Compound	Symmetry	Case	Method	Remark	Result
BaSrH3NSe6	P-62c	-	DFT (r2SCAN)	doubtful: the gap is so narrow that the bands may be inverted	hole mass (harmonic mean over directions) 0.978 m_e
MoSeTe	Pmma, #51	-	GLLB-SC	-	hole mass (harmonic mean over directions) 1.622 m_e
HfTiS<sub>4</sub>	Pc, #7	-	DFT-PBE	-	hole mass (harmonic mean over directions) 0.408 m_e
Hf<sub>4</sub>PtS<sub>8</sub>Se<sub>2</sub>	Cm, #8	-	r2SCAN+D3(BJ)-ATM	doubtful	hole mass (harmonic mean over directions) 0.407 m_e
spinel magnesium indate	-	-	DFT (LDA)	-	hole mass (harmonic mean over directions) 1.520 m_e; shear modulus (Hill average) 62.51 GPa; Young's modulus (Hill average) 164.9 GPa; elastic constant C11 215.6 GPa; elastic constant C12 120.4 GPa; elastic constant C44 74.98 GPa
Sc<sub>2</sub>In<sub>2</sub>AlGaN<sub>6</sub>	Pm, #6	-	DFT-PBE	-	hole mass (harmonic mean over directions) 0.669 m_e; energy of mixing from ScInGaN3 and ScInAlN3 in the P21/m structure 2.914 meV/atom
Pb2WO5	C2/m	-	DFT-PBE	-	hole mass (harmonic mean over directions) 2.380 m_e
TaNbN<sub>2</sub>	Pc, #7	-	DFT-PBEsol	doubtful	hole mass (harmonic mean over directions) 0.175 m_e
In<sub>2</sub>TeSe	P3m1, #156	-	r2SCAN+D3(BJ)	-	hole mass (harmonic mean over directions) 0.169 m_e
Na<sub>3</sub>HF<sub>2</sub>	C2/m, #12	-	DFT-PBE	doubtful	hole mass (harmonic mean over directions) 3.106 m_e
ZrTiS<sub>6</sub>	-	2D sheet	DFT (r2SCAN)	-	hole mass (harmonic mean over directions) 0.486 m_e; mean in-plane Young's modulus of the sheet 91.00 N/m; energy of mixing from TiS3 and ZrS3 as such sheets 16.70 meV/atom
MgGeN2	P3m1	-	MS2	doubtful	hole mass (harmonic mean over directions) 0.412 m_e
HgZnS<sub>2</sub>	P3m1, #156	-	DFT-PBE	-	hole mass (harmonic mean over directions) 0.205 m_e
SnSiO<sub>4</sub>	I4<sub>1</sub>md, #109	-	DFT-PBEsol	-	hole mass (harmonic mean over directions) 1.372 m_e; shear modulus (Hill average) 94.95 GPa; Young's modulus (Hill average) 248.4 GPa; elastic constant C11 411.4 GPa; elastic constant C12 11.50 GPa; elastic constant C13 156.3 GPa
Ba<sub>2</sub>SrPbF<sub>4</sub>Cl<sub>2</sub>I<sub>2</sub>	Pm, #6	-	DFT-PBEsol	doubtful	hole mass (harmonic mean over directions) 1.077 m_e
PbSrHf<sub>2</sub>O<sub>6</sub>	P4/mmm, #123	-	DFT (r2SCAN)	doubtful	hole mass (harmonic mean over directions) 1.495 m_e
3R-MoS2	R3m	sheet, 1 layer	rSCAN	doubtful	hole mass (harmonic mean over directions) 2.954 m_e
CdHgZnTe3	Imm2	-	DFT-PBEsol	doubtful: the gap is so narrow that the bands may be inverted	hole mass (harmonic mean over directions) 0.057 m_e
CdI2-type hafnium disulphide	-	2D sheet, 1 layer	DFT (LDA)	-	hole mass (harmonic mean over directions) 0.242 m_e
Li<sub>2</sub>TaNbO<sub>6</sub>	R-3, #148	-	DFT-PBE	-	hole mass (harmonic mean over directions) 1.711 m_e
SnSiGe<sub>2</sub>O<sub>8</sub>	C2, #5	-	DFT-PBEsol	-	hole mass (harmonic mean over directions) 3.345 m_e; shear modulus (Hill average) 19.40 GPa; Young's modulus (Hill average) 39.91 GPa; highest zone-centre vibration of the computed cell 1028 cm⁻¹; energy of mixing from SnSi3O8 and SnGe3O8 in the C2 structure 4.486 meV/atom
GeCSi<sub>4</sub>	P-1, #2	-	DFT (r2SCAN)	-	hole mass (harmonic mean over directions) 0.284 m_e
Zn<sub>2</sub>GaAl<sub>2</sub>InO<sub>8</sub>	C2/m, #12	-	DFT-PBE	doubtful	hole mass (harmonic mean over directions) 2.183 m_e
Mg4Zn4TeSe7	Pm	-	DFT-PBE	-	hole mass (harmonic mean over directions) 0.509 m_e; energy of mixing from MgZnSe2 and MgZnTe2 in the P3m1 structure 21.84 meV/atom
Sb<sub>8</sub>Te<sub>3</sub>S<sub>9</sub>	-	2D sheet	DFT-PBE	doubtful	hole mass (harmonic mean over directions) 0.836 m_e
LaYNb<sub>2</sub>O<sub>8</sub>	C2, #5	-	DFT (LDA)	-	hole mass (harmonic mean over directions) 1.765 m_e
Mg2ZnSi3N6	Cm	-	PBE+D3(BJ)	doubtful	hole mass (harmonic mean over directions) 0.807 m_e
aluminium tantalate	Cmmm, #65	-	DFT-PBE	-	hole mass (harmonic mean over directions) 1.640 m_e
CsRbO2	Imm2	-	DFT-PBE	-	hole mass (harmonic mean over directions) 1.826 m_e
HfGeZrTiO<sub>8</sub>	P2, #3	-	revTPSS	doubtful	hole mass (harmonic mean over directions) 2.194 m_e
ZnIn<sub>2</sub>Te<sub>3</sub>Se	Cm, #8	-	PBE+D3(BJ)	-	hole mass (harmonic mean over directions) 0.172 m_e; energy of mixing from ZnIn2Se4 and ZnIn2Te4 in the I-42m structure 7.686 meV/atom
SnSi<sub>3</sub>S<sub>8</sub>	C2, #5	-	DFT (r2SCAN)	doubtful	hole mass (harmonic mean over directions) 1.639 m_e